First-principles data

rhombohedral FeMn₃Ni₃ (R3m)
functional: PET-OMat-S (machine-learned potential)
arithmetic mean of the Voigt and Reuss shear moduli: 103.7 GPa
VRH Young's modulus: 253.1 GPa
second-order elastic constant C11: 317.5 GPa
second-order elastic constant C12: 90.57 GPa
second-order elastic constant C13: 45.86 GPa
second-order elastic constant C33: 358.4 GPa